{"formula": "CoPdP(101)", "sg": "No. 129", "case": "Pd termination above Co", "xc": "r²SCAN", "vertical relaxation of surface palladium (negative towards the centre of the slab) [Å]": -0.36}
{"formula": "Mn3Ni2RhP3(011)", "sg": "No. 38", "case": "Mn termination above P and Rh", "xc": "r²SCAN", "work function [eV]": 4.44}